DFT results

Task: estimate the r2SCAN + SOC result for hole carriers in rhombohedral MgZrO3 (R-3).
Answer: Seebeck coefficient at 900 K and a carrier concentration of 1e+18 cm⁻³ 903 uV/K, Seebeck coefficient at 900 K and a carrier concentration of 1e+19 cm⁻³ 704 uV/K, Seebeck coefficient at 900 K and a carrier concentration of 1e+20 cm⁻³ 506 uV/K and Seebeck coefficient at 900 K and a carrier concentration of 1e+21 cm⁻³ 308 uV/K

Task: estimate the r2SCAN + SOC result for n-type carriers in orthorhombic ZnBeTe2 (Pmn21).
Answer: Seebeck coefficient at 900 K and a carrier concentration of 1e+18 cm⁻³ -667 uV/K, Seebeck coefficient at 900 K and a carrier concentration of 1e+19 cm⁻³ -470 uV/K, Seebeck coefficient at 900 K and a carrier concentration of 1e+20 cm⁻³ -284 uV/K and Seebeck coefficient at 900 K and a carrier concentration of 1e+21 cm⁻³ -141 uV/K

Q: What does r2SCAN + SOC give for n-type carriers in monoclinic Ag2InGaTe2Se2 (C2) (remark: The undoped crystal's own electrons and holes change the coefficient by 10 μV/K or more up to 10¹⁸ per cm³ at 900 K, and the second set's often at heavier doping and lower temperature too. Those values hang on the gap, and on giving electrons and holes the same relaxation time. r2SCAN usually makes a gap too narrow. HSE06 gives these bands a gap of 0.99 eV)?
A: The Seebeck coefficient at 900 K and a carrier concentration of 1e+18 cm⁻³ is -277 uV/K, the Seebeck coefficient at 900 K and a carrier concentration of 1e+19 cm⁻³ is -162 uV/K and the Seebeck coefficient at 900 K and a carrier concentration of 1e+20 cm⁻³ is -70 uV/K.

Q: What does r2SCAN + SOC give for hole carriers in rhombohedral Ag3BiS3 (R3c) (remark: The undoped crystal's own electrons and holes change the coefficient by 10 μV/K or more up to 10¹⁸ per cm³ at 900 K, and the second set's often at heavier doping and lower temperature too. Those values hang on the gap, and on giving electrons and holes the same relaxation time. r2SCAN usually makes a gap too narrow. HSE06 gives these bands a gap of 1.28 eV)?
A: The Seebeck coefficient at 900 K and a carrier concentration of 1e+18 cm⁻³ is 347 uV/K, the Seebeck coefficient at 900 K and a carrier concentration of 1e+19 cm⁻³ is 357 uV/K and the Seebeck coefficient at 900 K and a carrier concentration of 1e+20 cm⁻³ is 177 uV/K.

Q: What does HSE06 + SOC give for hole carriers in tetragonal CaZnAsF (P4/nmm)?
A: The Seebeck coefficient at 900 K and a carrier concentration of 1e+18 cm⁻³ is 728 uV/K, the Seebeck coefficient at 900 K and a carrier concentration of 1e+19 cm⁻³ is 529 uV/K, the Seebeck coefficient at 900 K and a carrier concentration of 1e+20 cm⁻³ is 332 uV/K and the Seebeck coefficient at 900 K and a carrier concentration of 1e+21 cm⁻³ is 137 uV/K.

Q: What does HSE06 + SOC give for holes in WP2 (Cmc21)?
A: The Seebeck coefficient at 900 K and a carrier concentration of 1e+18 cm⁻³ is 1 uV/K, the Seebeck coefficient at 900 K and a carrier concentration of 1e+19 cm⁻³ is 1 uV/K, the Seebeck coefficient at 900 K and a carrier concentration of 1e+20 cm⁻³ is 2 uV/K and the Seebeck coefficient at 900 K and a carrier concentration of 1e+21 cm⁻³ is 11 uV/K.

Q: What does HSE06 + SOC give for n-type carriers in trigonal Mg2SnF6 (P-31m)?
A: The Seebeck coefficient at 900 K and a carrier concentration of 1e+18 cm⁻³ is -730 uV/K, the Seebeck coefficient at 900 K and a carrier concentration of 1e+19 cm⁻³ is -532 uV/K, the Seebeck coefficient at 900 K and a carrier concentration of 1e+20 cm⁻³ is -337 uV/K and the Seebeck coefficient at 900 K and a carrier concentration of 1e+21 cm⁻³ is -158 uV/K.

Q: What does HSE06 + SOC give for hole carriers in trigonal BaAlSiH (P3m1)?
A: The Seebeck coefficient at 900 K and a carrier concentration of 1e+18 cm⁻³ is 667 uV/K, the Seebeck coefficient at 900 K and a carrier concentration of 1e+19 cm⁻³ is 516 uV/K, the Seebeck coefficient at 900 K and a carrier concentration of 1e+20 cm⁻³ is 325 uV/K and the Seebeck coefficient at 900 K and a carrier concentration of 1e+21 cm⁻³ is 170 uV/K.